First-principles data

Q: What does PBE0-D3(BJ)//ωB97X-D3(BJ) give for the gas-phase dissociative ionization e⁻ + CoCp(NH3) → CoCp + NH3⁺ + 2 e⁻ (remark: not checked against measurements)?
A: The thermodynamic threshold (T = 0 K) is 11.33 eV.

Task: estimate the B2GP-PLYP-D3(BJ)//ωB97X-D3(BJ) result for the gas-phase dissociative ionization e⁻ + WOBr4 → WBr4 + O⁺ + 2 e⁻ (remark: not checked against measurements).
Answer: thermodynamic threshold (T = 0 K) 19.86 eV